Q: What does HSE06 give for substitutional iridium on the aluminum site (IrAl) in wurtzite AlN [No. 186]?
A: The nearest-neighbour Ir–N distance, charge state -4 is 2.11 Å and the magnitude of the Ir displacement from its lattice site for defect charge -4 is 0.58 Å.